Calculated properties

We ran r²SCAN+rVV10 on Ag on Ge's site in alpha-GeSe (Pnma) and found that its nearest-neighbor Ag-Se distance (charge state -1) is 2.77 Å and its magnitude of the Ag displacement from its lattice site for defect charge -1 is 0.72 Å.